crystal, symmetry, case, theory, result
PtS₂, R3̄m, "nanosheet, number of layers: 3", HSEsol, IP 6.30 eV
PbZrF₆, -, "(110)-oriented slab, around 9 angstroms thick, outermost fluorine swapped out for hydrogen", HSE06, IP 6.77 eV
RbErO₂, R3̄m, -, PBEsol, calculated largest energy gap near the Fermi level 0.466 eV; calculated E_LUMO − E_HOMO 0.466 eV
Ba2Pt6GaGe, R-3m, "Rb substituting for Ba, 1 in 6", PBEsol, average DOS within approximately ±0.4 eV of the Fermi level 0.361 states/eV per atom
antiperovskite Sr₃SnO, Pm3̄m, -, SevenNet-l3i5 (machine-learned potential), formation energy from the elements -1.52 eV atom⁻¹
Rh3Sn, P63/mmc, "(10-10) surface, 14.5 Å film", HSE06, calculated bandgap energy 0.00 eV
YFe4Sn6, I-42m, "(001) surface, 4.7 Å film", HSE06, calculated bandgap energy 0.00 eV
Ba2GeTe4, P21/m, -, PBEsol, "hole eff. mass (directional harmonic avg.) 0.198 m0; Hill shear modulus 10.12 GPa; modulus of elasticity (Hill average) 26.87 GPa; Γ-point frequency of the computational cell's topmost phonon branch 229.4 cm^-1; ν_H 0.327; speed of sound (longitudinal, polycrystalline) 2.659 km/s"
CuVO3, Cm, -, HSE06, calculated bandgap energy 1.97 eV
TaNb₂WP₄, Pmm2, "Hf dopant on a Nb site (site 2 of 2), 1 in every 8 substituted", PBEsol, substitution energy -0.29 eV
1T-HfTe₂, -, "nanosheet, number of layers: 3", r2SCAN, average DOS within approximately ±0.2 eV of the Fermi level 0.160 states/eV per atom
Ag₆Au₂Al, Immm, -, vdW-DF2, calculated bandgap energy 0.00 eV
La₂GeI₂, R3̄m, "nanosheet, number of layers: 3", HSE06+D3, ⟨d_NN⟩ 3.165 Å; thickness excluding van der Waals radii 29.45 Å; mean layer spacing 11.01 Å
La₃Se₂S, P3̄m1, "neutral Se-on-S antisite, 24-atom supercell, referenced to the pure elements", MACE-MPA-0 (machine-learned potential), E_form 0.38 eV
VNi₆Si, P4/mmm, -, PET-OMat-S (machine-learned potential), formation energy from the elements -0.33 eV atom⁻¹
Ta₄NbV₃C₈, Pmm2, "neutral Ta vacancy (site 1 of 3), 32 atoms/cell", HSE06, average DOS within approximately ±0.4 eV of the Fermi level 0.265 states/eV per atom